DFT results

BEEF-vdW on rescaled rev-vdW-DF2 geometries gives outward migration of atomic oxygen at the aluminum-terminated (100) surface of NiAl (most weakly bound atom of a 10.6 atoms/nm² O adlayer (7 per cell), the rest remaining adsorbed, from its most stable site at a depth of 2.15–4.3 Å to its most stable subsurface site within 2.15 Å of the surface) (remark: not checked against measurements; the layer reconstructs the surface, and other reconstructions may be lower; a whole plane shifted sideways, so it may depend on the slab's size; metastable, as a structure with another adatom moved lies lower; the saddle leads to a state with a displaced host atom; not the effective barrier, as the route passes a lower minimum that would trap the atom) an energy of the saddle point relative to the starting site, without zero-point energy of 0.05 eV. rev-vdW-DF2//r2SCAN+rVV10 predicts that the etch step (*O)SiF3 + Cl(g) → *O• + SiClF3(g) (Cl• breaking the last Si-O back bond, from the Si side; once the site has reacted with 1 HF) on α-quartz SiO2(0001) with 9.7 F per nm² (1.44 nm² cell) (remark: not checked against measurements; without the halogen atom's spin-orbit coupling) has an adsorption energy E_ads prior to reaction, with negative values for exothermic adsorption of -0.15 eV, an overall reaction energy, separated reactants to separated products of 1.18 eV and an E(adsorbed products) − E(separated reactants) of 0.82 eV. HSE06 at r2SCAN's lattice predicts that Mg on B's site next to interstitial H in BN in F-43m (charge -2, Cs symmetry, local vibrational mode: the 2nd highest of 3, a bend or wag of H across its bond to B) has a harmonic wavenumber of 2147 cm^-1. DD-PBE0 predicts that interstitial H in amorphous In-Si-Zn oxide (In:Si:Zn = 3:1:2) (145-atom sample no. 5, Fermi level at the conduction band minimum, against ½H2) (remark: a learned potential made the glass; not checked against measurements) has a lowest defect formation energy over all sites, charge state +1 of -0.75 eV and an energy of formation at the most favourable site (charge -1, only the hydride included at -1) of -0.07 eV. TASK predicts that interstitial H near the interface of SiO2 on relaxed Si0.25Ge0.75(001) (1.8 Å from interface 2 toward the Si0.25Ge0.75 bulk, bonded to 1 Ge and 1 Si when q = +1, to 1 Si when q = -1) (remark: one site in one model; shallow levels aren't counted) has a q (E_VBM ≤ E_F ≤ E_CBM, Si0.25Ge0.75) of -1 e. HSE06 gives substitutional Cu on the Hf site in CdI2-type HfS2 (atoms exchanged with reservoirs of the pure elements) (remark: a lower state may be missing; a hybrid suits this metal reservoir poorly; not checked against measurements) a defect formation energy at mid-gap of 6.49 eV, a most stable charge state with the Fermi level at midgap of -2 e, a formation energy in the -2 charge state with the Fermi level at the valence band maximum of 8.35 eV and a formation energy in the -3 charge state with the Fermi level at the valence band maximum of 10.02 eV. r2SCAN ΔSCF on HSE06 geometries predicts that a Si atom (bonded to 1 O at 1.68 Å and 3 Si at 2.39 to 2.49 Å; 1.3 Å from the defect's centre; 0.3 Å into the Si from the Si/SiO2 interface at the channel's upper face) at an O vacancy (charge 0; 0.1 Å into the amorphous SiO2 from the Si/SiO2 interface at the channel's upper face) in a stack of film of HfO2 on SiO2-covered Si(001) (remark: atoms' shifts narrowly missed their lab check; one small model of the interface; the frozen core made Si's shifts 12% too large in test molecules) has a Si 2p core-level shift relative to the mean binding energy inside defect-free Si of 1.36 eV. r2SCAN-D4//ωB97X-D3(BJ) gives the reactant complex of the gas-phase silylation MoH2Cp2 + Si2Cl6 → MoH(SiCl3)Cp2 + SiHCl3 (singlet state) (remark: not checked against measurements) a ΔH(298 K) relative to separated reactants of -13.4 kJ mol⁻¹.